Computed values

We ran DFT (PBEsol) on rhombohedral Zn6Sn (space group R-3m) and found that its volume is 16.6 Å^3/atom. When rhombohedral TiVN2 (space group R-3m) ((0001) biaxial strain, ε = -2.25%) is calculated with GFN1-xTB (tight binding), the volume is 8.1 Å^3/atom. When AuNi2VS4 (space group P-42m) is calculated with DFT (PBEsol), the DOS within ~0.2 eV of EF is 0.859 states/eV per atom, the spin polarisation in the vicinity of the Fermi level is -29.25 % and the maximum spin magnetic moment on a single atom is 0.412 μ_B. When AgCa2AlTe4 (space group I-42m) is calculated with r²SCAN+rVV10, the electron band mass is 0.22 mₑ. When rhombohedral K3Ag3SbAs (space group R3m) (under 6 GPa) is calculated with DFT (PBEsol), the median ħω of optical transitions is 2.421 eV. When orthorhombic Hf2BAs (space group Cmcm) is calculated with DFT (PBEsol), the DOS within ~0.2 eV of EF is 0.362 states/eV per atom, the shear modulus (VRH average) is 101.5 GPa, the Young's modulus (Voigt–Reuss–Hill average) is 246.7 GPa, the Poisson's ratio (Voigt–Reuss–Hill average) is 0.215, the aggregate compressional wave velocity VP is 4.893 km/s and the polycrystalline transverse sound velocity is 2.949 km/s. When orthorhombic Nb2SbO7F (space group Cmmm) (+3% biaxial strain in (001), no Poisson relaxation) is calculated with HSE06 hybrid DFT (remark: doubtful), the orientationally averaged effective hole mass (harmonic average) is 2.277 mₑ. We ran HSE06 hybrid DFT on orthorhombic PbHg4SeTe4 (space group Imm2) and found that its theoretical minimum direct band gap is 1.133 eV and its orientationally averaged effective hole mass (harmonic average) is 2.074 mₑ. When Sr2CrTaO6 (space group P4/mcc) is calculated with r²SCANh (remark: not the ground state), the net magnetization is 0.30 μB/atom. When La4AlGa3O12 (space group P-1) is calculated with r²SCAN+rVV10, the ΔEf is -3.20 eV atom⁻¹. We ran r2SCAN meta-GGA on triclinic BSeS (space group P-1) (remark: doubtful: it includes the strain energy of another functional's geometry) and found that its ΔEf is -0.28 eV atom⁻¹. We ran DFT (PBEsol) on tetragonal BaLaMn2S5 (space group P4/mmm) ((001) biaxial strain, ε = -1.5%) and found that its net magnetization is 0.92 μB/atom.